Calculated properties

| Compound | Space group | Theory | Remark | Result |
|---|---|---|---|---|
| Mg5SnSb2 | #166 | r2SCAN+rVV10 | - | hole mass in the heaviest direction 0.65 mₑ; holes' distance to the next band at their edge 0.02 eV; electrons' least distance to the next band, among the states near their edge 0.78 eV; holes' least distance to the next band, among the states near their edge 0.00 eV; complexity factor of the electrons 3.6 |
| SbSCl | Pnma | r2SCAN+rVV10 | - | hole mass in the heaviest direction 1.34 mₑ; density-of-states mass of the holes 1.29 mₑ; holes' distance to the next band at their edge 0.63 eV; holes' least distance to the next band, among the states near their edge 0.39 eV |
| PbZr(AsO4)2 | #12 | DFT (r2SCAN) | - | hole mass in the heaviest direction 4.17 mₑ; holes' distance to the next band at their edge 0.53 eV; electrons' least distance to the next band, among the states near their edge 0.63 eV; holes' least distance to the next band, among the states near their edge 0.22 eV |
| SbBr3 | R3 | r2SCAN+D3 | - | hole mass in the heaviest direction 1.867 mₑ; holes' distance to the next band at their edge 0.45 eV; ratio of the heavier carrier's mean mass to the lighter one's 1.37; mean mass of the heavier carrier 1.47 mₑ |
| InBr | #221 | r2SCAN+rVV10 | - | hole mass in the heaviest direction 0.27 mₑ; holes' distance to the next band at their edge 1.97 eV; electrons' least distance to the next band, among the states near their edge 3.71 eV; holes' least distance to the next band, among the states near their edge 1.86 eV; mean mass of the heavier carrier 0.27 mₑ |
| Tl2IBr | Pmma | r2SCAN+rVV10 | or more | hole mass in the heaviest direction 50 mₑ |
| Zn2GeSe4 | #121 | DFT (r2SCAN) | - | hole mass in the heaviest direction 0.94 mₑ; holes' distance to the next band at their edge 0.19 eV; electrons' least distance to the next band, among the states near their edge 1.18 eV; holes' least distance to the next band, among the states near their edge 0.00 eV |
| PbSnS2 | #26 | r2SCAN+rVV10 | - | hole mass in the heaviest direction 1.29 mₑ; holes' distance to the next band at their edge 0.52 eV; electrons' least distance to the next band, among the states near their edge 0.69 eV; holes' least distance to the next band, among the states near their edge 0.19 eV; mean hole mass within the layers 0.42 mₑ |